Simulation summary

When Ga₂BAs₃ in P3m1 is calculated with r²SCAN, the volume per atom is 20 Å³ per atom.
When SnHfO₄ in Cmmm (-1.2% [100] uniaxial strain) is calculated with GGA-PBEsol, the maximum first-shell O–neighbour separation r_max is 2.086 Å and the mean transverse normal strain is 0.198 %.